Simulation summary

Compound, Space group, Case, Theory, Remark, Result
rutile SnO2, #136, "substitutional Si impurity at the Sn site, charge 0, D2h symmetry, local vibrational mode: the highest of 3, mostly of atoms other than the defect's Si, in a phonon gap", RPBE at r2SCAN's lattice, "its lab check passed, but had no case like this", harmonic frequency ω 443 cm-1
a-In–Ga–Zn–O with cation ratio In:Ga:Zn = 1:3:6, -, "In atom (bonded to 4 O; to 5 O without the defect; 3.82 Å from the defect) at an O vacancy with one H 2.9 Å away (charge -1; as H on metal; the missing O was bonded to 1 Ga and 2 Zn; the metals nearest to the vacant site are Ga at 1.5 Å, Zn at 1.7 Å, Zn at 1.8 Å, Zn at 2.7 Å and Ga at 3.3 Å)", LAK on r2SCAN geometries, "such values missed their lab check, which had only other elements; a learned potential made the glass; metals trap two of the electrons, and in HSE06 such forms are almost never as stable as charge +1", ¹¹⁵In quadrupolar coupling constant C_Q -279 MHz
outward diffusion of O at the N-terminated ε-TaN(10-11) surface, -, "the most weakly bound atom of an adsorbed layer of 4.8 O atoms/nm² (4 per cell), with the others left on the surface, from its most stable site up to 2.15 Å deep to that on the surface", RPBE on rescaled rev-vdW-DF2 geometries, "not checked against measurements; metastable, as a structure with another adatom moved lies lower; the saddle leads to a state with a displaced host atom; the saddle leads to a state with another adatom moved; not the effective barrier, as the route passes a lower minimum that would trap the atom", "transition-state energy relative to the initial state, excluding zero-point energy 1.15 eV"
β-Si3N4(0001) surface with 6.0 NH2/nm² and 6.0 NH/nm², -, "reaction N-H* + Si2H6 → N-SiH2(SiH3)* + H2 (first ligand exchange), cell area 1.50 nm²", transition-state theory on rev-vdW-DF2//r2SCAN+rVV10, r2SCAN+rVV10 missed its lab check on barriers, "base-10 log of the elementary-step rate constant, in s⁻¹, from the adsorbed initial state at 300 °C 1.2; base-10 log of the elementary-step rate constant, in s⁻¹, from the adsorbed initial state at 400 °C 2.8"
alpha-Ga2O3, -, "substitutional La impurity at the Ga site, RTA at T = 300 K, 1×10²⁰ cm⁻³ neutral defects, La displaced from the lattice site after relaxation", r2SCAN + T-matrix and Boltzmann transport, this method missed its lab check; the change in the bonds probably reaches beyond the atoms calculated, frequency at which the cumulative κL reaches 50% of its total 2.3 THz; phonon MFP Λ at κ_cum/κL = 50% 61 nm
"layered hexagonal ZnO alloyed with Be (8.33% of the cation sublattice), flat layers imposed", -, "in-plane cell vectors of the wurtzite phase's (0001) plane scaled by +3% biaxial strain, one special quasi-random Zn44Be4O48 cell", HSE06 on r2SCAN+rVV10 geometries, not checked against measurements, energy relative to the wurtzite film 155.3 meV per formula unit
monoclinic ZrO2, P21/c, "Ge on Zr's site next to Sc on Zr's site, charge 0, spin 1/2, about C1 symmetry, nucleus: Sc with 6 O at 2.05 to 2.28 Å, part of the defect, 2.85 Å from the atom with the most spin", r2SCAN on HSE06 geometries, "transition-metal guests' couplings missed their lab check; a lower, rearranged state exists", isotropic component of the ⁴⁵Sc hyperfine interaction 0.86 MHz; anisotropic hyperfine constant b of ⁴⁵Sc (A∥ = a + 2b) 1.49 MHz
silver adatom on rhodium (100), -, -, transition-state theory on PBEsol with r2SCAN+rVV10's prefactor, the same calculation in r2SCAN+rVV10 missed its lab check on barriers, "surface-diffusion hop rate per path, lowest-barrier direction, 25 °C 6500 s⁻¹; surface-diffusion hop rate per path, lowest-barrier direction, 100 °C 340000 s⁻¹; surface-diffusion hop rate per path, lowest-barrier direction, 250 °C 3.1e+07 s⁻¹; surface-diffusion hop rate per path, lowest-barrier direction, 400 °C 3.8e+08 s⁻¹"
the aqueous cleavage of the Si-Ge bond of SiH(GeH3)2-GeH3 (a cluster model of SiGe) by OH⁻ with N(CH3)4⁺, -, "3 further explicit waters, etchant at 1 mol/L, its parts already together, associative path", ωB97M-V/C-PCM//B3LYP-D4, this method missed its lab check; the change with temperature is unreliable; ωB97M-V's barriers for Ge and SiGe are far above those from measured etch rates, common logarithm of the transition-state theory (TST) rate per bond per second with 1 molar pre-associated etchant at 80 °C 5.1
"rutile TiO2 with 4 Ti replaced by P, plus 1 Ti vacancy, per 12 formula units", -, "minimum-energy configuration among those examined, symmetry C2, at zero applied stress", HSE06 on r2SCAN+rVV10 geometries, not checked against measurements; the rutile cell is partly reconstructed, calculated bandgap 4.13 eV
wurtzite Zn0.67Mg0.33O(0001) sandwiched between short-circuited Ti(0001) electrodes, -, "8 cation planes across the film, ordered cation sublattice with zigzag chains of the minority species, film's in-plane lattice imposed on hcp Ti, no domain walls", PBEsol on r2SCAN+rVV10 geometries, "the same calculation in HSE06 missed its lab check; an electrode reconstructed; an interface reacted; a band edge is near the Fermi level in r2SCAN+rVV10, so carriers may spill into the film", electron barrier height for polarization directed away from the interface -0.62 eV; conduction-band offset from the electrode Fermi level (P toward the interface) -0.42 eV; p-type SBH (polarization away from the interface) 2.23 eV; hole Schottky barrier height with polarization pointing toward the interface 2.03 eV
(101)-oriented alpha-cristobalite SiO2 with a silanol number of 4.9 OH/nm2 (all single silanols), -, "reaction Ge-O-H* + GaMe3 → Ge-O-GaMe2* + CH4 (next cycle's ligand exchange; following O-H* + GeCl4 → O-GeCl3* + HCl and then O-GeCl3* + H2O → O-GeCl2(OH)* + HCl and then O-GeCl2(OH)* + H2O → O-GeCl(OH)2* + HCl and then O-GeCl(OH)2* + H2O → O-Ge(OH)3* + HCl; the grafted Ge is bonded to one O of the surface), cell area 1.63 nm²", HSE06-D3(BJ)//r2SCAN+rVV10, -, E_LUMO of the reacted slab vs. vacuum (any gas-phase product removed) -1.42 eV